First-principles data

Compound & Space group & Case & Method & Result \\
\hline
stannite-type Cu$_{2}$ZnGeTe$_{4}$ & - & without spin polarization & HSE06 & E$_{form}$ -0.3 eV per atom \\
Y$_{4}$CoSe$_{3}$ & Pm$\bar{3}$m & - & r²SCAN & frequency of the lowest-lying optic mode at the zone centre -31 cm⁻¹; highest Γ-point phonon frequency without LO–TO splitting 208 cm⁻¹ \\